Calculated properties

r2SCAN meta-GGA run on Sc11Ag4Zn9 (Cmmm) finished: principal EFG component Vzz at the Ag site = 4.64 ×10²¹ V/m², Ag quadrupolar asymmetry parameter ηQ = 0.76
r2SCAN meta-GGA run on MgZn2S3 (Cmc21) finished: principal EFG component Vzz at the Mg site = 0.121 ×10²¹ V/m², Mg quadrupolar asymmetry parameter ηQ = 0.09, Mg NQCC (absolute value) = 0.580 MHz, highest-frequency Mg NQR line = 0.174 MHz, principal EFG component Vzz at the Zn site = 0.092 ×10²¹ V/m², Zn quadrupolar asymmetry parameter ηQ = 0.38
r2SCAN+U+rVV10 run on CaMn(HAsO4)2·2H2O (P-1) finished: principal EFG component Vzz at the Ca site = 2.52 ×10²¹ V/m², Ca quadrupolar asymmetry parameter ηQ = 0.85, Ca NQCC (absolute value) = 2.49 MHz, highest-frequency Ca NQR line = 0.492 MHz, principal EFG component Vzz at the Mn site = 2.72 ×10²¹ V/m², Mn quadrupolar asymmetry parameter ηQ = 0.15
r2SCAN+rVV10 run on BaIrGeBi (P4/nmm) finished: principal EFG component Vzz at the Ba site = -8.55 ×10²¹ V/m², Ba quadrupolar asymmetry parameter ηQ = 0.00, Ba NQCC (absolute value) = 48.8 MHz, highest-frequency Ba NQR line = 24.4 MHz, principal EFG component Vzz at the Ge site = -2.75 ×10²¹ V/m², Ge quadrupolar asymmetry parameter ηQ = 0.00